compound	symmetry	case	functional	remark	result
UCuPO	P4/nmm	(100) surface, 5.6 Å film	MACE-MPA-0 (machine-learned potential)	-	E_surf 1.33 J m⁻²
Ga2Al2PSb3	Pmm2	-	GAM	doubtful: the gap is so narrow that the bands may be inverted	harmonic average of the effective mass of holes over crystal directions 0.075 m0
(110)-oriented tetragonal Ta2Co2AlSb surface	I-42d	d_slab = 10.2 Å	r2SCAN meta-GGA	doubtful: the gap is so narrow that the bands may be crossed or inverted	calculated lowest direct bandgap 0.064 eV
tetragonal Nb3Au2	I4/mmm	substitutional molybdenum impurity at the niobium site (Mo_Nb) (next to 2 Au and 12 Nb), 1 in every 15 substituted	r2SCAN meta-GGA	-	DOS within ~0.4 eV of EF 0.597 states/eV per atom
V5Sb4	I4/m	-	PBEsol+DMFT	-	largest long-lived d-shell local moment in the paramagnetic state 0.401 μB; maximum short-time (τ = 0) d-shell moment 2.001 μB; mass enhancement m*/m 1.480
monoclinic Ti6V2CN3	Cm	substitutional zirconium impurity at the titanium site (Zr_Ti) (site 1 of 6), 1 in every 18 substituted	DFT-LDA	-	DOS within ~0.4 eV of EF 0.639 states/eV per atom
orthorhombic Ca2RuIrSn4	Amm2	substitutional copper impurity at the iridium site (Cu_Ir), 1 in every 4 substituted	HSE06 hybrid DFT	-	DOS within ~0.4 eV of EF 0.349 states/eV per atom
LaNiAs2	P4/nmm	-	HSE12	-	calculated band gap Eg 0.00 eV
Y6Si2AsTe3	P-1	neutral Y vacancy (next to 3 Si and 3 Te), 36-atom cell, from the pure elements	SevenNet-0 (machine-learned potential)	-	formation energy E_f 3.54 eV
TaMo	C2/m	(100) surface, 7.9 Å film	GGA-PBEsol	-	E_surf 3.23 J m⁻²
cubic Ni6In2C	Fm-3m	-	PET-OMat-S (machine-learned potential)	-	heat of formation -0.13 eV per atom
tetragonal Ca2ZnGa4Al3	P-4m2	substitutional silver impurity at the zinc site (Ag_Zn), 1 in every 4 substituted	vdW-DF3-opt1	-	DOS within ~0.4 eV of EF 0.234 states/eV per atom
monoclinic Ga6Se5S	Cm	2D sheet, 1 monolayer	SevenNet-l3i5+D3(BJ) (machine-learned potential)	-	heat of formation -0.53 eV per atom
rhombohedral ordered Ge1.5Si1.5N4	R3	substitutional indium impurity at the germanium site (In_Ge), 1 in every 6 substituted	N12	doubtful: it includes the strain energy of another functional's geometry	substitutional energy 3.01 eV
orthorhombic TaNbRu4Co2	Pmm2	neutral ruthenium-site vacancy (V_Ru) (site 3 of 4), 32-atom supercell, referenced to the pure elements	GGA-PBEsol	-	formation energy E_f 2.50 eV
tetragonal YHfCu4	P4/mmm	-	r2SCAN+SOC	doubtful: it includes the strain energy of another functional's geometry	heat of formation -0.14 eV per atom